Computed values

| Formula | Space group | System | Functional | Vacuum work function [eV] |
|---|---|---|---|---|
| C15 Al2Sr(3 3 1) surface | - | - | r2SCAN | 2.86 |
| yttrium zirconium nitride (YZr2N3) | P-3m1, no. 164 | (10-12) surface | r2SCAN | 1.81 |
| cerium palladium gallium silicide (CePd2GaSi) | P4/nmm, no. 129 | (1 1 1) surface | r2SCAN | 3.95 |
| intermetallic Sc4Pt7Ga6(2 1 1) surface | Im-3m, no. 229 | - | r2SCAN | 4.00 |
| intermetallic Mn3Ir(10-10) surface | P63/mmc, no. 194 | - | r2SCAN | 4.27 |
| iron cobalt boride (Fe2CoB2) | P4/mbm, no. 127 | (2 0 1) surface | r2SCAN | 5.09 |
| ruthenium germanide (RuGe2) | C2/m, no. 12 | (1 1 0) surface | r2SCAN | 4.69 |
| titanium rhodium antimonide (Ti5RhSb2) | I4/mcm, no. 140 | (0 0 1) surface | r2SCAN | 3.40 |
| intermetallic Zr2FeCo3(20-25) surface | R-3m, no. 166 | - | r2SCAN | 3.85 |
| cerium palladium platinum germanide (CePdPtGe2) | P4/nmm, no. 129 | (1 0 0) surface | r2SCAN | 4.11 |
| praseodymium rhodium germanide (PrRhGe3) | I4mm, no. 107 | (1 1 0) surface | r2SCAN | 4.06 |
| intermetallic Ti2Sn(10-12) surface | P63/mmc, no. 194 | - | r2SCAN | 4.08 |
| intermetallic Nb8Mn(2 1 1) surface | I4/mmm, no. 139 | - | r2SCAN | 4.07 |
| titanium niobium carbide (Ti5NbC6) | C2/m, no. 12 | (1 3 1) surface | r2SCAN | 4.19 |
| hafnium cobalt boride (HfCo2B2) | I4/mmm, no. 139 | (1 1 4) surface, NM calculation | r2SCAN | 4.28 |
| intermetallic Fe8Co2Ga(1 0 -1) surface | C2/m, no. 12 | - | r2SCAN | 4.51 |